Formula  Case  Method  Remark  ML thickness (top atom of uncoated substrate to top atom of film, leaving out H) [Å]
bare (100) surface of TiN  ordered monolayer of the phosphonic acid C10H6F17O3P (R-PO(OH)2 → RPO3H* + ½ H2, R = 1H,1H,2H,2H-perfluorodecyl), 3.2 molecules per nm², 2 per cell  rev-vdW-DF2  this kind of calculation missed its lab check  14.3
bare α-Al2O3(0001)  ordered monolayer of the thiol C12H10S (R-SH → RS* + H*, R = biphenyl-4-yl, H* on a surface anion), 2.56 molecules per nm², 1 per cell  rev-vdW-DF2  this kind of calculation missed its lab check  6.3